Computed values

Mn2FeAl (P4/mmm) | GGA-PBEsol | ΔHf: -0.08 eV atom⁻¹
LaCuP (P6_3/mmc) | r²SCAN | ΔHf: -1.13 eV atom⁻¹
TiRu2Pt2Al3 (P4mm) | MACE-MPA-0 (machine-learned potential) | ΔHf: -0.87 eV atom⁻¹
Ge2TiF8 (C2/m) | rVV10 | ΔHf: -2.81 eV atom⁻¹
CsKMnF2Cl4 (I-4m2) | rMS-RPBEl | ΔHf: -1.82 eV atom⁻¹
NaTlS2 (R3m) | LAK (remark: doubtful: it includes the strain energy of another functional's geometry) | ΔHf: -0.62 eV atom⁻¹
ZnAlSbTe (R3m) | PET-OMat-S (machine-learned potential) | ΔHf: -0.31 eV atom⁻¹
SrTiIrIn (F-43m) | r²SCAN | ΔHf: -0.09 eV atom⁻¹